Simulation summary

Task: estimate the HSE06 result for SnGeO4 (C2/m).
Answer: unit-cell edge length a 14.04 Å, b-axis lattice constant 3.030 Å and c-axis length 10.10 Å